## trigonal GaAlP<sub>2</sub> [P3m1], (11-20)-oriented surface, 5.8 Å thick layer
DFT-PBE results
mean distance to the nearest neighbour: 2.347 Å
distance between the film's outermost nuclei: 4.254 Å
shortest distance between two atoms: 2.317 Å

## TiSb2 [I4/mcm]
DFT-r2SCAN results
remark: doubtful: it includes the strain energy of another functional's geometry
formation energy: -0.41 eV per atom

## L12 Ni<sub>3</sub>Fe, (111)-oriented surface, 4.1 Å thick layer
EAM (force field) results
surface energy: 1.74 J/m²

## hexagonal RbNiCl<sub>3</sub> (rubidium nickel chloride) [P6<sub>3</sub>/mmc], neutral Rb vacancy, calculated in a cell of 30 atoms
DFT (LDA) results
net spin moment of the cell: 11 μB
largest spin moment on one atom: 1.266 μB